DFT results

Crystal  Method  Remark  Energy at the step's foot relative to the terrace [eV]
a single Al adatom at a B step (with a triangular microfacet), with Ge in every second site of its edge, of Al(111)  PBEsol  the adatom is metastable, as it's lower once it enters or rearranges the surface; the added element's arrangement is assumed  -0.591
isolated Cu adatom on Mg(0001) at an A step (square microfacet)  PBEsol  the adatom is metastable, as it's lower once it enters or rearranges the surface  -0.839
lone Zn adatom at a B-type step edge on the Zn(0001) surface  PBEsol  -  -0.745
isolated Rh adatom at the B-type step (triangular microfacet) on Ir(111)  r2SCAN+rVV10  the program warned about an electronic state  -1.052
isolated Ag adatom on Pt(111) at an A step (square microfacet)  r2SCAN+rVV10  the slab's magnetism may be an artefact  -0.694
isolated Pd adatom on Hf(0001) at an A step (square microfacet)  PBEsol  -  -0.500
a single Ru adatom at a close-packed step of Pd(100)  RPBE  the adatom is metastable, as it's lower once it enters or rearranges the surface; the slab's magnetism may be an artefact  -0.346